| compound | space group | case | functional | remark | result |
|---|---|---|---|---|---|
| sodium fluoride (100) (Fm-3m)/barium tritelluride (100) (P-421m) | - | - | r2SCAN+rVV10 with HSE06 band edges | - | valence offset (film less substrate) -2.99 eV; conduction offset (film less substrate) 4.46 eV |
| calcium fluoride (111) (Fm-3m)/cadmium chloride (0001) (R-3m), coincidence cell 2 | - | - | r2SCAN+rVV10 with HSE06 band edges | - | valence offset (film less substrate) -0.802 eV; conduction offset (film less substrate) 3.83 eV |
| Gd2BiO2(101) (I4/mmm)/beryllium sulfide (110) (F-43m) stack | - | - | r2SCAN+rVV10 with HSE06 band edges | this method failed a lab check: a barrier's change between two metals on one substrate; 4f levels left out | electron barrier 0.748 eV; hole barrier 3.33 eV |
| Ga8As7N | F-43m | - | DFT-r2SCAN | - | energy of formation -0.34 eV/atom |
| CaCo2O4 | P21/m, #11 | partner: Pd(001) | r2SCAN+rVV10 | - | work of adhesion to Pd(001) by r2SCAN+rVV10 1.43 J/m²; wetting ratio with Pd(001) by r2SCAN+rVV10 0.34; energy of the interface with Pd(001) by r2SCAN+rVV10 2.54 J/m² |
| lithium fluoride (100) (Fm-3m)/barium titanate (100) (P4mm) | - | - | r2SCAN+rVV10 with HSE06 band edges | - | valence offset (film less substrate) -2.59 eV; conduction offset (film less substrate) 5.98 eV |
| tungsten diselenide monolayer contacted by titanium disulfide | - | - | r2SCAN+rVV10 | - | unrelaxed work of separation 0.301 J/m²; spacing 3.33 Å; work function of the contact 5.93 eV; change of vacuum level on adding the sheet -0.569 eV |
| barium zirconate (110) (Pm-3m) grown on magnesium heptaboride (010) (Imma) | - | - | r2SCAN+rVV10 | - | work of separation 2.23 J/m²; shortest distance across 1.46 Å; interface dipole -0.903 eV |